{"formula": "tetragonal Zr8In", "sg": "I4/mmm", "case": "lattice parameters set to Ti8In values", "xc": "LDA", "density of states within about 0.2 eV of the Fermi level [states/eV per atom]": 0.841}
{"formula": "cubic MgAl3O", "sg": "Pm-3m", "xc": "HSE06", "density of states within about 0.2 eV of the Fermi level [states/eV per atom]": 0.541}
{"formula": "tetragonal CuZr2Sb3", "sg": "P-4m2", "xc": "LDA", "density of states within about 0.2 eV of the Fermi level [states/eV per atom]": 0.584}
{"formula": "TaNb3AsP3", "sg": "Pmm2", "xc": "rev-vdW-DF2", "density of states within about 0.2 eV of the Fermi level [states/eV per atom]": 0.134}
{"formula": "cubic TiCrNiAl", "sg": "F-43m", "case": "+2.4% [001] uniaxial strain, lateral dimensions fixed", "xc": "PBEsol", "density of states within about 0.2 eV of the Fermi level [states/eV per atom]": 1.509, "mean Fermi velocity [10⁵ m/s]": 1.226, "spin polarisation near the Fermi level [%]": -74.74, "largest spin moment on one atom [μB]": 1.103, "energy relative to the unstrained cell [meV/atom]": 4.277, "uniaxial stress, positive in tension [GPa]": 4.169}
{"formula": "cubic Sc3InS", "sg": "Pm-3m", "xc": "WC", "density of states within about 0.2 eV of the Fermi level [states/eV per atom]": 0.550}
{"formula": "trigonal Pt2ZnGa2", "sg": "P-3m1", "xc": "WC", "density of states within about 0.2 eV of the Fermi level [states/eV per atom]": 0.292}
{"formula": "tetragonal TaNi6Cd", "sg": "P4/mmm", "case": "lattice parameters set to TaNi6In values", "xc": "BEEF-vdW", "density of states within about 0.2 eV of the Fermi level [states/eV per atom]": 0.915}
{"formula": "rhombohedral InGeTe", "sg": "R-3m", "case": "lattice parameters set to InSnTe values", "xc": "LDA", "density of states within about 0.2 eV of the Fermi level [states/eV per atom]": 0.077}
{"formula": "IrSi2", "sg": "Fm-3m", "xc": "HSE06", "density of states within about 0.2 eV of the Fermi level [states/eV per atom]": 0.268, "mean Fermi velocity [10⁵ m/s]": 9.998}
{"formula": "Ta2Ir", "sg": "I4/mcm", "xc": "HSEsol", "density of states within about 0.2 eV of the Fermi level [states/eV per atom]": 0.732}
{"formula": "orthorhombic PdZn3", "sg": "Cmcm", "xc": "PBEsol", "density of states within about 0.2 eV of the Fermi level [states/eV per atom]": 0.318}
{"formula": "monoclinic Ru5Ge", "sg": "P2/m", "case": "ε_[010] = +2%, uniaxial", "xc": "SOGGA", "density of states within about 0.2 eV of the Fermi level [states/eV per atom]": 1.042, "energy relative to the unstrained cell [meV/atom]": 4.207, "uniaxial stress, positive in tension [GPa]": 5.214}
{"formula": "monoclinic V2W", "sg": "C2/m", "xc": "vdW-DF3-opt2", "density of states within about 0.2 eV of the Fermi level [states/eV per atom]": 1.153}
{"formula": "tetragonal Hf2RhPt3", "sg": "P4mm", "xc": "HSE06", "density of states within about 0.2 eV of the Fermi level [states/eV per atom]": 0.505}
{"formula": "tetragonal SrCaLa4In2N2", "sg": "I4/mmm", "case": "+3.6% [110] uniaxial strain, lateral dimensions fixed", "xc": "PBEsol", "remark": "doubtful: the average over energy may be far from the value at the Fermi level itself, and can even change the other way", "density of states within about 0.2 eV of the Fermi level [states/eV per atom]": 0.544}
{"formula": "hexagonal WPt5", "sg": "P-62m", "xc": "optB88-vdW", "density of states within about 0.2 eV of the Fermi level [states/eV per atom]": 1.130}
{"formula": "C40 vanadium disilicide", "sg": "P6222", "case": "strained +1.5% in shear between [11-20] and [1-100]", "xc": "LDA", "density of states within about 0.2 eV of the Fermi level [states/eV per atom]": 0.585, "energy relative to the unstrained cell [meV/atom]": 1.459, "shear stress [GPa]": 2.544}
{"formula": "tetragonal ScAu5Si", "sg": "P4/mmm", "xc": "r²SCAN", "density of states within about 0.2 eV of the Fermi level [states/eV per atom]": 0.451}
{"formula": "trigonal Re2S2SeTe", "sg": "P3m1", "xc": "LDA", "density of states within about 0.2 eV of the Fermi level [states/eV per atom]": 0.690}
{"formula": "tetragonal Ti2AgCu", "sg": "P4mm", "xc": "MS-PBEl", "density of states within about 0.2 eV of the Fermi level [states/eV per atom]": 0.579, "mean Fermi velocity [10⁵ m/s]": 3.710}
{"formula": "Lu2Ga", "sg": "I4/mmm", "case": "on the lattice of Y2Ga", "xc": "PBEsol+SOC", "density of states within about 0.2 eV of the Fermi level [states/eV per atom]": 0.806, "mean Fermi velocity [10⁵ m/s]": 3.376}
{"formula": "tetragonal Rh4GaAl3", "sg": "P4/mmm", "xc": "r²SCAN", "density of states within about 0.2 eV of the Fermi level [states/eV per atom]": 0.292}
{"formula": "tetragonal Ba2MgAl7", "sg": "P-4m2", "case": "lattice parameters set to Ba2ZnAl7 values", "xc": "OFR2", "remark": "doubtful", "density of states within about 0.2 eV of the Fermi level [states/eV per atom]": 0.269}